Calculated properties

At the r²SCAN+U level, rhombohedral Fe$_2$SiO$_4$ in R-3 (T = 300 K) shows a cubic forces at classical thermal displacements percent of harmonic of 15, a four phonon percent of heat carrying phonons scattering of 4 and a tunnelling percent of conductivity of 6. According to r²SCAN+rVV10, orthorhombic MgMoTeO$_6$ in P2$_1$2$_1$2 (T = 300 K) has a cubic forces at classical thermal displacements percent of harmonic of 14, a four phonon percent of heat carrying phonons scattering of 12 and a tunnelling percent of conductivity of 13.